Calculations on Al₂CS [P4̄m2] with DFT (PBEsol) yield a Debye characteristic temperature from elastic data of 665.1 K.
Calculations on NaGaP [C2/m] with DFT (PBEsol) yield a Debye characteristic temperature from elastic data of 293.8 K and a mh* (harmonic average over directions) of 0.555 m_e.